Computed values

Q: What does r2SCAN+rVV10//rev-vdW-DF2 give for the net ALD reaction RuO4 (g) + 4/5 Si2H6 (g) → Ru (s) + 8/5 SiO (g) + 12/5 H2O (g) (remark: this method missed its lab check, putting depositions too far uphill)?
A: The reaction energy from total electronic energies is -4.48 eV, the ΔG at 200 °C with each gas at 1 bar is -5.73 eV, the ΔG at 300 °C with each gas at 1 bar is -6.05 eV and the ΔG at 400 °C with each gas at 1 bar is -6.36 eV.